First-principles data

When the ligand transfer Cl* + SiI(CH3)3 → I* + SiCl(CH3)3, which hands I to a top Hf atom (originally bonded to 4 O and 3 Cl) on surface-chlorinated monoclinic HfO2(-111) (Cl coverage: 9.2 atoms/nm²) (1.31 nm² cell) is calculated with HSE06-D3(BJ)//r2SCAN+rVV10 (remark: not checked against measurements; a far lower form of the product probably exists; includes a rearrangement after desorption; includes the strain of a crowded layer), the E_des of the gaseous product is -1.40 eV. We ran HSE06-D3(BJ)//r2SCAN+rVV10 with a ωB97M-V cluster correction on the etch step (*Si)3Si(CH3) + HF(g) + H2O(g) → (*Si)2SiF(CH3) + *SiH + H2O(g) (HF breaking the Si-Si back bond, with H2O as the proton's relay) on Si(111):CH3 (one CH3 bound to each first-layer Si) (1.15 nm² cell) (remark: not checked against measurements; a better way to the gas may need less) and found that its desorption energy of the gas-phase product is 0.20 eV. We ran r2SCAN+rVV10 on the etch step *RuF4 + *F → RuF5(g) (the Ru is an adatom, and takes F from the terrace) on Ru(10-10) with a terrace F density of 4.4 per nm² (0.92 nm² cell) (remark: not checked against measurements; a structure isn't fully relaxed; other bonds change too; r2SCAN+rVV10's magnetism here may be an artefact; the open-shell product is less sure) and found that its E_des of the gaseous product is 5.86 eV. We ran RPBE//r2SCAN+rVV10 on the etch step (*O)SiF3 + ClF3(g) → *OClF2 + SiF4(g) (ClF3 breaking the last Si-O back bond; once the site has reacted with 2 HF) on amorphous SiO2 with 4.1 F per nm² (at the Si that starts bonded to F at 1.56, F at 1.57, F at 1.57 and O at 1.60 Å, whose 1.60 Å bond breaks, 1.45 nm² cell) (remark: not checked against measurements; a better way to the gas may need less; one patch of a glass that a learned potential made; one site of one small amorphous model; the surface is metastable, as it has a lower form) and found that its desorption energy of the gas-phase product is -0.15 eV. We ran RPBE//r2SCAN+rVV10 on the etch step *Ga + *AsH + HF(g) + NH3(g) → *Ga-F + *AsH-H + NH3(g) (HF splitting its H-F bond over Ga and AsH, with NH3 as the proton's relay) on OH/H-terminated GaAs(110) (OH on every top Ga, H on every top As) (1.35 nm² cell) (remark: not checked against measurements; a better way to the gas may need less; other bonds change too; the surface is metastable, as it has a lower form) and found that its E_des of the gaseous product is 0.27 eV. When the etch step *SH + *SH → *S + H2S(g) (H2S forming from SH and a neighbouring SH; once the site has reacted with 2 HBr) on bare ZnS(110) (zinc-blende phase) (1.22 nm² cell) is calculated with ωB97M-V//r2SCAN+rVV10 (remark: not checked against measurements; a better way to the gas may need less), the E_des of the gaseous product is 0.92 eV.